| compound | space group | method | remark | energy of formation [eV per atom] |
|---|---|---|---|---|
| MgTiVO4 | Cm | r2SCAN meta-GGA | not the ground state | -2.93 |